DFT results

When Be1 F4 O4 P2 in #9 is calculated with r2SCAN+rVV10, the energy of formation is -2.77 eV/atom. When CsNa5O3 (cesium sodium oxide) in #129 is calculated with PBE, the volume is 17.8 Å³/atom. When Be5 Cl4 F6 in #81 is calculated with r2SCAN, the density is 1.65 g/cm³, the energy above competing phases is 14 meV/atom and the cohesive energy is 4.69 eV/atom. We ran HSE06 on Hf3 S4 Se2 in #164 and found that its calculated least direct gap is 1.78 eV. When MnPO4·H2O in #15 is calculated with r2SCAN, the net moment is 0.00 μB/atom. We ran r2SCAN on Hf9Zr4Fe23 in P31m and found that its volume is 14.9 Å³/atom. When double perovskite Sr2MgOsO6 is calculated with r2SCAN, the density is 6.61 g/cm³, the energy above competing phases is -64 meV/atom, the cohesive energy is 5.52 eV/atom and the states at Fermi level is 0.34 per eV per atom. When F7 P1 Pb1 in #2 is calculated with LDA, the energy of formation is -2.81 eV/atom.